First-principles data

At the r²SCAN+rVV10 level, HF adsorbed on the clean Ru(10-10) surface (molecular adsorbate, areal density 1.09 nm⁻²) shows a minimum F-Ru distance between adsorbate F and surface Ru of 2.39 Å and a maximum adsorption-induced F–H bond length change of 0.029 Å.